DFT results

mBJ predicts that trigonal Sn₄Si₃Ge [P3m1] (ε_biax = -0.75% in the (0001) plane) has a calculated band gap of 0.67 eV.
r2SCAN+D3(BJ) predicts that monoclinic InBiSb₂S₃Te₃ [Pm] has a calculated band gap of 0.37 eV.
HSE predicts that andalusite (Al₂SiO₅) (+1.8% shear deformation between [100] and [001]) has a calculated band gap of 6.83 eV. Experiment gives unstrained Al2SiO5 (andalusite, Pnnm) a band gap of 9.2 eV (300 K, normal-incidence specular reflectance).
HSE gives Ni4Rh5Cu [P4/mmm] a calculated band gap of 0.00 eV.
rev-vdW-DF2 gives tetragonal Li₄UO₅ [I4/m] (ε_biax = +1.5% in the (001) plane) a calculated band gap of 2.08 eV.
LDA (VWN) gives tetragonal Pd₃NiCu₂ [P4/mmm] a calculated band gap of 0.00 eV.
HSE gives orthorhombic YGe₃ [Cmcm] a calculated band gap of 0.00 eV.
r²SCAN gives orthorhombic MgZn₄S₄Se [Imm2] a calculated band gap of 2.58 eV.
r2SCANh gives trigonal Cd₃Hg₂Zn₃S₈ [P3m1] (uniaxially strained by -1.5% along [0001]) a calculated band gap of 1.63 eV.
MN12-SX predicts that KTlAu2I4 [I222] (-2.4% biaxial strain in the (010) plane) has a calculated band gap of 3.37 eV.
WC+SOC gives orthorhombic InAlPAs [Pmm2] (uniaxially strained by -1.5% along [001]) a calculated band gap of 1.02 eV.
HSE gives ZnBi2 [P-3m1] a calculated band gap of 0.00 eV.